Computed values

With r2SCAN shifted to the HSE06 gap, we obtain for orthorhombic CaYCuSe2S (Cmcm) a zero-frequency electronic refractive index of 2.59, an optical dielectric constant of 6.71, an optical constant n at 589 nm of 2.80, a static electronic birefringence of 0.042, a birefringence at 589 nm of 0.039 and a direct-transition absorption onset at α = 1 × 10⁴ cm⁻¹ of 2.60 eV. Calculations on monoclinic NaMnBO3 (C2/c) with r2SCAN+U shifted to the HSE06 gap yield a zero-frequency electronic refractive index of 1.71, an optical dielectric constant of 2.91, an optical constant n at 589 nm of 1.73, a static electronic birefringence of 0.050, a birefringence at 589 nm of 0.053 and a constringence of 46. Calculations on rhombohedral YZnAsS (R-3m) with r2SCAN shifted to the HSE06 gap yield a zero-frequency electronic refractive index of 3.13, an optical dielectric constant of 9.77, an optical constant n at 589 nm of 3.65, a static electronic birefringence of 0.165, a birefringence at 589 nm of 0.335 and a direct-transition absorption onset at α = 1 × 10⁴ cm⁻¹ of 1.89 eV. Measurements on BaWO4 (tetragonal, I41/a) find a refractive index of 1.84 (at 1064 nm). With r2SCAN shifted to the HSE06 gap, we obtain for orthorhombic BaWO4 (Cmcm) a zero-frequency electronic refractive index of 2.20, an optical dielectric constant of 4.83, an optical constant n at 589 nm of 2.28, a static electronic birefringence of 0.121, a birefringence at 589 nm of 0.128 and a constringence of 20.